At the r2SCAN+rVV10 level, tris(cyclopentadienyl)lanthanum adsorbed on bare TiN(100) slab (A = 1.16 nm² per cell) shows a shortest distance from the molecule's La to the surface's N of 3.14 angstrom and a Bader charge of the adsorbate of -0.12 e.